Computed values

compound; symmetry; case; theory; remark; result
CdPb3Se3Te; R3m; -; GGA-PBEsol; -; "density 7.407 g/cm³; mean distance to the nearest neighbour 2.739 Å; lattice constant a 10.11 Å; lattice constant c 8.346 Å; mean distance from the Pb site to its 4 nearest neighbours 3.020 Å"
MoNi5; Cmmm; -; EAM (force field); without LO-TO splitting; highest zone-center phonon frequency 310 cm-1
RbLuTe2; P6_3/mmc; -; GGA-PBEsol; -; bulk modulus 31 GPa
NaLiCdI4; P2/m; -; r²SCAN; doubtful; hole mass (harmonic mean over directions) 0.992 m_e
Mg2Cd2ZnTe5; I-4m2; -; GGA-PBEsol; -; lowest optical phonon at the zone centre (negative if imaginary) 29.43 cm⁻¹
ZnSc2SnN4; I-4; -; HSE; -; lowest optical phonon at the zone centre (negative if imaginary) 160.6 cm⁻¹
AlBN2; R3m; +0.75% shear strain between [1-100] and [0001]; evGW0@r2SCAN; -; calculated band gap 4.36 eV
Y2HfTi3Ir4; C222; -; PET-OMat-S (machine-learned potential); -; "transverse speed of sound in a polycrystal 1.829 km/s; elastic Debye temperature 226.6 K"
Ca2La2Zn; Cmcm; -; r2SCAN+SOC; -; "density of states within about 0.4 eV of the Fermi level 1.072 states/eV per atom; energy of mixing from Ca4Zn and La4Zn in the I4/mmm structure 44.16 meV/atom"
PbMg5Se6; C2/m; -; r²SCAN; -; lowest optical phonon at the zone centre (negative if imaginary) 66.08 cm⁻¹
BiGaO3; Cm; -; GGA-PBEsol; -; mean electron effective mass 0.36 m_e
W2Mo4RuIr; Pmmm; -; HSE; doubtful: it includes the strain energy of another functional's geometry; formation energy 0.04 eV/atom
LaFBrI; R3m; -; rVV10; doubtful; mean electron effective mass 1.94 m_e
PbZnTe2; P-4m2; -; r²SCAN; without LO-TO splitting; highest zone-center phonon frequency 172 cm-1
CuAl4; I4/mmm; -; GGA-PBEsol; -; density of states within about 0.2 eV of the Fermi level 0.350 states/eV per atom
K2Y2SeS3; Cm; -; r²SCAN; -; "density 3.306 g/cm³; mean distance to the nearest neighbour 2.899 Å; lattice constant a 16.80 Å; lattice constant b 4.047 Å; lattice constant c 7.008 Å; β of the conventional cell 114.6 °"